{"compound": "Bi1 Sb3 Se3 Te3", "space_group": "#160", "method": "PBE+D3(BJ)", "V/N [Å^3/atom]": 29.3}
{"compound": "Al2 B5 P8 Sc1", "space_group": "#8", "method": "r2SCAN", "V/N [Å^3/atom]": 15.0}